First-principles data

formula, space group, system, functional, result
CaCdPH, P63mc, -, hybrid DFT (HSE06), electron effective mass 0.44 electron masses
LaCu5, F-43m, -, hybrid DFT (HSE06), volume 15.8 Å³ per atom
Bi2TlS4Cl, "C2/m, No. 12", external pressure of 1.5 GPa, LDA (VWN), calculated smallest direct gap 1.308 eV
CsGaCl3, "Pm-3m, No. 221", P1 starting geometry, SevenNet-0 (machine-learned potential), volume 28.4 Å³ per atom
BeZn4S3Se2, "I-4m2, No. 119", -, PET-MAD-S 1.6 (machine-learned potential), volume 19.7 Å³ per atom
triiron boride, "Pnma, No. 62", under biaxial strain of -1% in the (010) plane, HISS, density of states within about 0.4 eV of the Fermi level 0.206 states/eV per atom; spin polarisation near the Fermi level -15.00 %; largest spin moment on one atom 2.958 μB
W5Sb4, "I4/m, No. 87", -, TASK, density of states within about 0.2 eV of the Fermi level 0.563 states/eV per atom
VMo2C2, "R-3m, No. 166", -, SevenNet-l3i5 (machine-learned potential), bulk modulus 266 GPa